[B2GP-PLYP-D3(BJ)//ωB97X-D3(BJ)] gas-phase DEA of TiCl3(hfac) releasing the hfac⁻ anion and neutral TiCl3, hfac: hexafluoroacetylacetonato (remark: not checked against measurements): thermodynamic threshold energy at 0 K = -0.04 eV
[RPBE at r2SCAN's lattice] indium phosphide, O_P–Si_In complex, charge 0, Cs symmetry: bond length r(Si–O) at the defect centre (64-site cell, one-point Brillouin-zone sampling) = 1.639 Å
[PBE0-D3(BJ)/SMD//B3LYP-D4] aqueous-phase scission of the Si-N linkage of the cluster SiF3-N(SiH3)2 (model for Si3N4) by AcOH, 3 further explicit waters, etchant at 1 mol/L, associative path (remark: this method missed its lab check; in ωB97M-V/SMD it lies below a neighboring minimum, so is no barrier from that side): free energy of the hydrogen-transfer transition state TS2 with respect to the isolated reactants at 25 °C = 8.2 kJ/mol
[DFT (r2SCAN)] gallium phosphide, Rh_Ga center, net spin 1 μB at charge +1 and 0 μB at charge 0 (remark: the spin is unsure): configuration-coordinate difference ΔQ between the q = +1 and q = 0 equilibrium geometries = 3.85 amu^½ Å, ΔR_max between charge states +1 and 0 = 0.20 Å
[HSE06 on r2SCAN geometries] amorphous In-Zn oxide (In:Zn = 1:1), O atom (bonded to 3 In and 1 Zn; to 3 In without the defect; 2.74 Å from the defect) at interstitial H (charge -1; as H on metal; nearest metals In at 1.8 Å, In at 2.7 Å, Zn at 2.9 Å, In at 2.9 Å and Zn at 3.5 Å) (remark: such values missed their lab check; a learned potential made the glass; the structure isn't a minimum in HSE06; usually not the lowest form at this charge): nuclear quadrupole coupling constant C_Q of ¹⁷O = 4.77 MHz
[r2SCAN+rVV10] bare W(110), surface W atom (bonded to 10 W, and to Al of the adsorbate; level with the adsorbate-free surface's top heavy atom; one of 2 alike) beside the adsorbed product of the step AlHMe2 → AlMe2* + H*, coverage 0.88 per nm² (remark: the product may have lower forms): minimum W–W bond length = 2.67 Å, longest W–W bond = 3.24 Å, d(W–Al_ads) = 2.67 Å
[RPBE] B2 ruthenium aluminide, S_Ru center (remark: not checked against measurements): relaxation volume ΔV_rel = 5.3 Å³, formation energy sensitivity to equibiaxial tensile strain in the (001) plane, ∂E_form/∂ε = -68 meV/%, formation energy change per unit tensile strain under [100] uniaxial stress = -23 meV/%
[DFT (r2SCAN)] H atom trapped in an O vacancy in amorphous In-Ga-Sn-Zn oxide (In:Ga:Sn:Zn = 2:1:1:2), charge +1, with H bonded to Ga at 1.59 Å, and 2.74 Å from the nearest O (remark: a learned potential made the glass; this method's wavenumbers just missed their lab check): harmonic ν_max of H = 1735 cm-1, net Bader charge of H = -0.44 e